Calculated properties

## HSbS2 (No. 2), neutral vacancy on the S sublattice (next to 1 Sb), 32-atom supercell, elemental reference states
r2SCAN results
remark: doubtful: it includes the strain energy of another functional's geometry
ΔE_f: 1.26 eV

## Ti5N2 (P-1), neutral Ti vacancy (site 2 of 3), 28-atom cell, N-rich
r2SCAN results
ΔE_f: 1.79 eV

## Ca2Zn4GeSi3 (No. 115), neutral vacancy on the Ca sublattice, 30-atom supercell, elemental reference states
HSE06 results
remark: doubtful: it includes the strain energy of another functional's geometry
ΔE_f: 2.78 eV

## ScAuO3 (Cmmm), neutral Li interstitial, 30-atom cell, from the pure elements
LDA results
remark: doubtful: it includes the strain energy of another functional's geometry
ΔE_f: -2.21 eV

## Ti5ZnAl4 (P4/mmm), neutral Ti vacancy (site 1 of 3), 40-atom cell, from the pure elements
MACE-MPA-0 (machine-learned potential) results
ΔE_f: 1.91 eV

## Sc2HfIr9 (P4/mmm), neutral Sc vacancy, 24-atom cell, from the pure elements
r2SCAN+D3(BJ) results
ΔE_f: 5.28 eV

## Ba2LuInSe5 (No. 4), neutral In-on-Lu antisite defect, 36-atom supercell, elemental reference states
HSE06 results
ΔE_f: 3.90 eV

## TiPt3S3Se5 (No. 8), neutral vacancy on the Se sublattice (site 5 of 5), 24-atom supercell, elemental reference states
optB86b-vdW results
remark: doubtful: it includes the strain energy of another functional's geometry
ΔE_f: 1.71 eV

## Hf7TaC6N2 (No. 8), neutral vacancy on the C sublattice (site 4 of 6), 48-atom supercell, elemental reference states
PBEsol results
ΔE_f: 0.69 eV

## CoPd6Zn (No. 123), neutral O at an interstitial site, 32-atom supercell, elemental reference states
PBEsol results
ΔE_f: 0.89 eV

## MoIr4Cu3Al4 (C2), neutral Ir vacancy (next to 5 Al, 4 Cu, 2 Ir and 1 Mo), 36-atom cell, from the pure elements
SOGGA results
remark: doubtful: it includes the strain energy of another functional's geometry
ΔE_f: 2.63 eV

## Ba2As (No. 62), neutral vacancy on the Ba sublattice (9-fold site), 24-atom simulation cell, As-rich chemical potentials
r2SCAN results
ΔE_f: -1.05 eV

## CdIn2Se4 (I-42m), neutral In-on-Cd antisite, 28-atom cell, from the pure elements
SCAN+rVV10 results
remark: doubtful: it includes the strain energy of another functional's geometry
ΔE_f: 0.82 eV

## ScAgTe2 (No. 160), neutral Sc-on-Ag antisite defect, 28-atom supercell, elemental reference states
r2SCAN+rVV10 results
ΔE_f: -0.76 eV

## Ti2MoCo9 (R3m), neutral Co vacancy (site 2 of 3), 36-atom cell, from the pure elements
MACE-MPA-0 (machine-learned potential) results
ΔE_f: 1.68 eV

## Ca2Cu3ZnGa4 (No. 115), neutral Zn-on-Ga antisite defect (site 1 of 3), 30-atom supercell, elemental reference states
PBEsol results
ΔE_f: 0.41 eV

## Ti4C2AsP (No. 187), neutral Ti self-interstitial, 32-atom supercell, elemental reference states
PET-OMAD-S (machine-learned potential) results
ΔE_f: 3.77 eV

## CaPt4Si2 (No. 136), neutral Si self-interstitial, 28-atom supercell, elemental reference states
r2SCAN+rVV10 results
remark: doubtful: it includes the strain energy of another functional's geometry
ΔE_f: 1.76 eV

## Ba2Ag3In4Ga (P-4m2), neutral Ba vacancy, 30-atom cell, from the pure elements
r2SCAN results
ΔE_f: 3.33 eV

## Zr4AgZn (No. 123), neutral Zn-on-Ag antisite defect, 24-atom supercell, elemental reference states
r2SCAN results
ΔE_f: -0.14 eV

## Cu3AsTe4 (No. 121), neutral vacancy on the As sublattice, 32-atom supercell, elemental reference states
PBEsol results
ΔE_f: 1.09 eV

## Na2PdH4 (I4/mmm), neutral Na vacancy, 28-atom cell, from the pure elements
MS1 results
remark: doubtful: it includes the strain energy of another functional's geometry
ΔE_f: 3.74 eV

## PdSn2 (Fm-3m), neutral Pd vacancy, 24-atom cell, Sn-rich
HSE06 results
remark: doubtful: it includes the strain energy of another functional's geometry
ΔE_f: 0.61 eV

## Sn5Si2Ge7 (R3m), neutral Sn vacancy (site 5 of 5), 42-atom cell, from the pure elements
r2SCAN results
remark: doubtful: a label or description may not fit the structure that was computed
ΔE_f: 0.36 eV

## Gd2Ir2O7 (Fd-3m), neutral Ir vacancy, 44-atom cell, from the pure elements
PBEsol results
remark: doubtful
ΔE_f: 3.74 eV

## HfIrRhNi (Pmmm), neutral Rh-on-Ni antisite, 32-atom cell, from the pure elements
HSE06 results
remark: doubtful: it includes the strain energy of another functional's geometry
ΔE_f: -0.72 eV

## Ba2Bi2S5 (No. 12), neutral vacancy on the S sublattice (site 2 of 3), 36-atom supercell, elemental reference states
PBEsol results
ΔE_f: 2.40 eV

## In8P7Sb (No. 160), neutral Sb-on-In antisite defect (site 7 of 8), 48-atom supercell, elemental reference states
r2SCAN results
ΔE_f: 1.68 eV

## Y3Sc2InN6 (P-3m1), neutral N vacancy (next to 3 Sc and 3 Y), 48-atom cell, from the pure elements
SevenNet-l3i5+D3(BJ) (machine-learned potential) results
ΔE_f: 4.02 eV

## WTiMo2S8 (No. 25), neutral Mo self-interstitial, 24-atom supercell, elemental reference states
vdW-DF-cx results
remark: doubtful: it includes the strain energy of another functional's geometry
ΔE_f: 0.03 eV

## PtPd12Bi3 (P4/mmm), neutral Pd vacancy (site 3 of 5), 32-atom cell, from the pure elements
SevenNet-l3i5 (machine-learned potential) results
ΔE_f: 0.64 eV

## Ge7Si (No. 11), neutral vacancy on the Ge sublattice (site 2 of 7), 64-atom simulation cell, Ge-rich chemical potentials
r2SCAN results
ΔE_f: 2.70 eV